Q: What does PET-OMat-S (machine-learned potential) give for Ge_Ga in ordered CuIn0.5Ga0.5O2 (space group P-3m1) (substitution level 1/4)?
A: The substitution energy is 1.68 eV.

Q: What does r2SCAN+SOC give for Al_Zn (site 1 of 5) in Hg1 Se6 Zn5 (space group P1) (substitution level 1/20) (remark: doubtful: it includes the strain energy of another functional's geometry)?
A: The substitution energy is 0.88 eV.

Q: What does rev-vdW-DF2 give for Al_Ga in Ga1 Ir3 Si4 Y2 (space group P-4m2) (substitution level 1/4) (remark: doubtful: it includes the strain energy of another functional's geometry)?
A: The substitution energy is -0.63 eV.

Q: What does HSE06 hybrid DFT give for Zr substituting for Hf (8-fold site) in Hf5In3 (space group P63/mcm) (1 in 20) (remark: doubtful: it includes the strain energy of another functional's geometry)?
A: The substitution energy is -0.23 eV.

Q: What does DFT (PBEsol) give for Au substituting for Mg in MgGeAs2 (space group I-42d) (1 in 8)?
A: The substitution energy is 1.52 eV.

Task: estimate the DFT (PBEsol) result for Sc_Sr in strontium orthostannate (space group P4_2/ncm) (substitution level 1/8).
Answer: substitution energy 0.29 eV

Q: What does DFT (PBEsol) give for Ti substituting for Nb (next to 1 As and 5 P) in Nb2AsP (space group Pc) (1 in 16) (remark: doubtful)?
A: The substitution energy is 0.07 eV.

Task: estimate the DFT-LDA result for P_S (site 2 of 2) in Al1 S3 Y4 (space group Cmmm) (substitution level 1/12) (remark: doubtful: it includes the strain energy of another functional's geometry).
Answer: substitution energy 1.11 eV

Q: What does DFT (PBEsol) give for F_O (next to 1 P) in O8 P1 V1 Y2 (space group I-4m2) (substitution level 1/24)?
A: The substitution energy is 1.28 eV.

Q: What does DFT (PBEsol) give for Cu_Pt in cesium tetrachloroplatinate (space group P4/mmm) (substitution level 1/4)?
A: The substitution energy is -0.05 eV.

Task: estimate the WC result for W_Ti in Ti1 V2 (space group Fd-3m) (substitution level 1/8) (remark: doubtful: it includes the strain energy of another functional's geometry).
Answer: substitution energy -0.64 eV

Q: What does vdW-DF give for Ir_Zn in sphalerite (zinc sulfide) (substitution level 1/16) (remark: doubtful: it includes the strain energy of another functional's geometry)?
A: The substitution energy is 3.82 eV.

Task: estimate the HSE06 hybrid DFT result for Ga_Ge in Cu3 Ge2 La1 (space group P6_3/mmc) (substitution level 1/12).
Answer: substitution energy 0.07 eV

Task: estimate the DFT (PBEsol) result for Co_Au in auricupride (AuCu3) (substitution level 1/8).
Answer: substitution energy 0.92 eV

Task: estimate the rVV10 result for As_Se (site 2 of 4) in ordered In0.625Ga0.375Te0.5Se0.5 (space group P3m1) (substitution level 1/12).
Answer: substitution energy 1.01 eV

Task: estimate the r2SCAN meta-GGA result for Sb_As in As1 Sc3 Te3 (space group P2_1/m) (substitution level 1/4).
Answer: substitution energy 0.99 eV

Task: estimate the PET-MAD-S 1.6 (machine-learned potential) result for In_Zn in stannite copper zinc germanium selenide (substitution level 1/4).
Answer: substitution energy 0.64 eV

Q: What does MACE-MPA-0 (machine-learned potential) give for Mn_Nb in L10 NbIr (substitution level 1/16)?
A: The substitution energy is 0.40 eV.

Q: What does BEEF-vdW give for Fe_Au in Au1 Co1 N1 Sr2 (space group P4/mmm) (substitution level 1/6) (remark: doubtful: it includes the strain energy of another functional's geometry)?
A: The substitution energy is 3.11 eV.

Task: estimate the TM result for P substituting for N (site 6 of 6) in HfZr4NbN6 (space group P3m1) (1 in 18) (remark: doubtful: it includes the strain energy of another functional's geometry).
Answer: substitution energy 2.53 eV

Q: What does OFR2 give for Be_Cr (12-fold site) in chromium (space group Pm-3n) (substitution level 1/32)?
A: The substitution energy is -0.04 eV.

Q: What does r2SCAN+rVV10 give for La_Ba in Ba3 Ni1 O4 (space group R-3c) (substitution level 1/12)?
A: The substitution energy is -1.66 eV.

Task: estimate the HSE06 hybrid DFT result for Br_S in ordered Sc2AsSe0.5S0.5 (space group P2/m) (substitution level 1/4) (remark: doubtful: it includes the strain energy of another functional's geometry).
Answer: substitution energy 1.99 eV

Q: What does SevenNet-l3i5+D3(BJ) (machine-learned potential) give for Se_O in cubic antiperovskite Ca3GeO (space group Pm-3m) (substitution level 1/8)?
A: The substitution energy is 5.11 eV.

Q: What does r2SCAN meta-GGA give for As_Se (site 1 of 3) in S7 Se3 Sn4 Zr1 (space group P3m1) (substitution level 1/9) (remark: doubtful: it includes the strain energy of another functional's geometry)?
A: The substitution energy is 1.82 eV.

Task: estimate the MACE-MPA-0+D3(BJ) (machine-learned potential) result for Ga substituting for Si in MgSnSi2O7 (space group C2) (1 in 6).
Answer: substitution energy 4.26 eV

Task: estimate the r2SCAN meta-GGA result for S_Cl in Cl1 H2 O2 Yb1 (space group P2_1/m) (substitution level 1/4) (remark: doubtful).
Answer: substitution energy 1.86 eV

Q: What does MACE-MPA-0 (machine-learned potential) give for As_Te (site 3 of 8) in ordered Mg0.125Cd0.875Te (space group Cm) (substitution level 1/24)?
A: The substitution energy is 0.84 eV.

Task: estimate the DFT (PBEsol) result for Cd_Mg in Ca1 In1 Mg1 Sc1 (space group F-43m) (substitution level 1/8).
Answer: substitution energy -0.50 eV

Task: estimate the r2SCAN+SOC result for Cd_Au in Au1 Pd1 Zr2 (space group P4/mmm) (substitution level 1/8).
Answer: substitution energy 1.06 eV

Task: estimate the r2SCAN+D3(BJ) result for Ru_Ag in chalcopyrite silver aluminum sulfide (substitution level 1/10) (remark: doubtful: it includes the strain energy of another functional's geometry).
Answer: substitution energy 2.10 eV

Q: What does r2SCAN+D3(BJ) give for Sb_Nb in Nb1 S3 Se3 W2 (space group P3m1) (substitution level 1/4)?
A: The substitution energy is 4.81 eV.